Relaxed structures from a DFT study of these cases:
- an inhibitor layer of (dimethylamino)dimethyl(3,3,3-trifluoropropyl)silane (bound by SiMe2(C2H4CF3)(NMe2) + H* → SiC5H10F3* + C2H7N) on amorphous HfO2 with 6.7 OH per nm²
- a full inhibitor layer of (dimethylamino)dimethyl(3,3,3-trifluoropropyl)silane (bound by SiMe2(C2H4CF3)(NMe2) + H* → SiC5H10F3* + C2H7N) on amorphous HfO2 with 6.7 OH per nm²

They can include metastable forms and reference structures, such as a clean host or a free molecule. Learned potentials proposed many of the starting structures, and made any amorphous part.

A slab (C5F3H23Hf28O63Si), relaxed in r2SCAN+rVV10 with the first 49 atoms held:
123
Lattice="11.0452 0 0 -0.3012 10.8186 0 0 0 32.5" pbc="T T F"
H 3.936 6.808 6
O 4.147 7.473 6.655
H 0.503 1.544 7.021
H 2.618 3.776 7.005
O 1.034 0.885 7.479
O 1.971 3.436 7.627
H 6.892 8.544 7.691
O 1.544 9.102 7.869
O 9.528 8.735 8.066
Hf 3.057 7.979 8.209
H 4.377 10.627 8.22
O 2.018 6.307 8.3
O 4.565 9.685 8.312
O 6.901 8.257 8.61
Hf -0.088 9.996 8.559
O 10.165 4.413 8.75
Hf 2.333 1.742 8.914
O 4.261 1.958 8.916
Hf 1.026 4.792 8.981
H 6.879 6.044 8.958
O 9.872 0.572 9.287
O 6.962 5.309 9.578
O 7.571 2.533 9.751
Hf 8.725 8.243 9.782
O 1.72 0.124 9.932
Hf 5.617 9.168 10.042
O 1.548 3.061 10.13
Hf 8.717 4.309 10.109
O 3.958 7.954 10.117
Hf 5.618 2.347 10.356
O 9.403 6.454 10.389
O 10.53 9.066 10.431
O 5.564 0.263 10.567
Hf 8.797 1.012 10.78
O 7.66 9.826 10.836
O 0.983 5.385 10.872
O 5.046 4.194 10.951
O 6.887 7.56 10.973
O 9.74 2.813 11.216
Hf 6.206 5.764 11.69
O 1.466 8.172 11.661
Hf 0.733 10.249 11.7
Hf -0.152 6.857 11.828
Hf 0.517 3.438 11.92
O 7.726 4.499 11.956
O 4.279 2.079 12.061
O 6.846 1.814 12.203
Hf 3.387 7.977 12.179
O 5.192 9.052 12.168
O 9.956 0.163 12.261
O 0.981 1.475 12.337
O 4.174 6.113 12.33
O 2.794 10.174 12.543
Hf 5.159 0.3 12.633
O 10.295 5.041 12.597
Hf 7.385 8.705 12.746
Hf 4.028 4.003 12.768
O 9.405 8.09 12.793
O 2.092 3.878 13.16
O 6.73 6.89 13.463
O 6.692 10.462 13.504
Hf 7.482 3.124 13.607
O 5.774 4.245 13.611
O 0.447 9.899 13.728
O 0.389 6.869 13.92
Hf 10.786 1.063 13.989
O -0.066 3.156 14.206
O 3.02 8.108 14.24
O 8.859 1.728 14.257
O 4.422 0.144 14.521
Hf 10.227 5.142 14.583
O 8.273 4.707 14.791
Hf 10.158 8.59 14.754
O 7.945 8.758 14.838
Hf 2.244 10.078 14.755
H 5.793 4.868 14.92
O 3.219 5.198 15.022
O 1.567 1.224 15.068
O 6.565 1.872 15.105
Hf 7.918 0.139 15.162
Hf 1.862 3.32 15.159
O 3.898 2.852 15.294
Hf 7.422 6.694 15.359
Hf 1.935 6.795 15.37
O 9.631 10.516 15.39
O 9.459 6.829 15.629
O 0.764 5.055 15.807
O 5.883 5.301 15.846
O 0.995 8.609 15.862
Hf 4.925 1.305 16.079
O 3.098 10.671 16.704
O 6.202 10.658 16.678
Hf 4.191 4.651 16.804
F 9.908 3.154 16.89
O 6.625 7.652 16.937
H 6.108 9.721 16.941
O 2.349 3.585 17.247
O 2.985 6.449 17.174
H 7.474 4.066 17.311
H 2.477 10.761 17.432
H 6.027 7.142 17.499
O 5.008 2.763 17.603
H 1.662 4.146 17.626
F 8.472 1.749 17.706
C 9.104 2.928 17.959
H 3.138 6.94 17.983
C 8.13 4.051 18.187
H 8.711 4.979 18.177
H 5.516 2.812 18.414
O 5.032 5.391 18.498
F 9.918 2.709 19.004
H 7.488 7.167 19.394
C 7.349 3.906 19.494
H 6.942 2.888 19.573
Si 5.996 5.212 19.795
C 6.847 6.819 20.208
H 8.04 3.979 20.341
H 6.113 7.607 20.396
H 4.472 3.682 21.013
H 7.46 6.718 21.107
C 4.996 4.611 21.253
H 4.24 5.348 21.535
H 5.621 4.425 22.13
